DFT results

a Ga vacancy near the interface of Al2O3 on GaN(0001) (4.2 Å inside GaN from its N-polar (000-1) interface with Al2O3 (interface 2), bonded to 4 N) was studied in HSE (remark: one site in one model; the defect moves or rebonds away from this site; includes a wider rearrangement of the stack; not converged with the cell's size; this method missed its lab check), where its ε(+3/0) − E_VBM, GaN equals 1.06 eV, its E_CBM(GaN) − ε(+3/0) equals 2.15 eV, its trap energy E_T − E_V for the +3/0 transition, with respect to the a-Al2O3 valence band equals 2.54 eV and its thermodynamic transition level (+3/0), energy below the conduction band minimum of amorphous Al2O3 equals 2.90 eV.